Calculated properties

PBEsol predicts that InCr4NiSe8 (space group I-4m2, tetragonal) (remark: doubtful) has a lattice constant a of 7.368 Å and a c of 10.42 Å.
r2SCAN predicts that Bi(Te) in sulvanite-type copper tantalum telluride (substitution level 1/16) has a lattice constant a of 5.963 Å, an average nearest-neighbor distance at the 4-coordinate dopant site of 2.704 Å and an atomic volume change ΔΩ/Ω0 of 0.096 %.
r2SCAN predicts that MgLaZn (space group P31m, trigonal) has a lattice constant a of 7.459 Å and a c of 4.715 Å.
r2SCAN predicts that Mg2Cd3ZnTe6 (space group P-4m2) has a lattice constant a of 4.558 Å and a c of 19.40 Å.
rVV10 predicts that a (11-20)-oriented film of MgHgI2 (slab thickness of about 8 Å, surface indexed in the ordered cell) has a lattice constant a of 7.079 Å, a lattice parameter b of 11.51 Å, an average distance from each atom to its closest neighbor of 2.919 Å and a z_max − z_min of the atomic positions of 7.445 Å.
r2SCAN+D3(BJ) gives Bi2Sb4SeTe8 (space group C2/m, monoclinic) a lattice constant a of 20.82 Å, a lattice parameter b of 4.284 Å, a c of 14.30 Å, a density ρ of 6.747 g cm⁻³, an average distance from each atom to its closest neighbor of 3.011 Å and a lattice angle β of the conventional cell of 129.3 deg.
r2SCAN predicts that As(N) in Sc4N2Se3 (space group C2/m, monoclinic) (substitution level 1/6) has a lattice constant a of 12.66 Å, a lattice parameter b of 3.693 Å, a c of 9.522 Å, an average nearest-neighbor distance at the 4-coordinate dopant site of 2.564 Å and an atomic volume change ΔΩ/Ω0 of 4.221 %.
r2SCAN gives Si(Al) in V3W2Al (space group P4/mmm, tetragonal) (substitution level 1/4) a lattice constant a of 3.127 Å, a c of 8.752 Å, an average nearest-neighbor distance at the 14-coordinate dopant site of 2.796 Å and an atomic volume change ΔΩ/Ω0 of -1.018 %.
r2SCAN predicts that Bi(Sn) in Pd2Sn (space group Pnma, orthorhombic) (substitution level 1/8) has a lattice constant a of 5.706 Å, a lattice parameter b of 4.374 Å, a c of 8.193 Å, an average nearest-neighbor distance at the 10-coordinate dopant site of 2.869 Å and an atomic volume change ΔΩ/Ω0 of 1.410 %.
r2SCAN gives Pb(In) in MnRh2In (space group Fm-3m, cubic) (substitution level 1/8) (remark: not the ground state) a lattice constant a of 6.262 Å, an average nearest-neighbor distance at the 8-coordinate dopant site of 2.725 Å and an atomic volume change ΔΩ/Ω0 of 0.597 %.
r2SCAN+D3(BJ) gives WMo3S4Se4 (space group P-6m2) a lattice constant a of 3.237 Å and a c of 25.39 Å.
r2SCAN predicts that Ba2Sr2Pd (space group P4/mmm, tetragonal) has a lattice constant a of 6.344 Å and a c of 6.216 Å.
r2SCAN gives Sc(Mg) in MgPt3O6 (space group Cmmm, orthorhombic) (substitution level 1/4) a lattice constant a of 7.050 Å, a lattice parameter b of 9.904 Å, a c of 3.245 Å, an average nearest-neighbor distance at the 8-coordinate dopant site of 2.270 Å and an atomic volume change ΔΩ/Ω0 of 1.127 %.
r2SCAN predicts that Sc2Cu2Sn (space group P4/mbm, tetragonal) has a lattice constant a of 7.130 Å, a c of 3.506 Å, a density ρ of 6.255 g cm⁻³, an average distance from each atom to its closest neighbor of 2.651 Å and a minimum atomic pair distance r_min of 2.485 Å.
r2SCAN predicts that Ga substituting for Al (next to 6 Al and 8 Ru) in Ru3CuAl4 (space group Pmmm) (1 in 16) has a lattice constant a of 3.059 Å, a lattice parameter b of 4.130 Å, a c of 8.337 Å, an average nearest-neighbor distance at the 14-coordinate dopant site of 2.766 Å and an atomic volume change ΔΩ/Ω0 of 0.094 %.
PBEsol gives CdZn3S3Se (space group P1, triclinic) a lattice constant a of 3.913 Å, a lattice parameter b of 6.782 Å, a c of 7.509 Å, a density ρ of 4.704 g cm⁻³, an average distance from each atom to its closest neighbor of 2.361 Å and an average distance between Zn and its 4 nearest neighbours of 2.371 Å.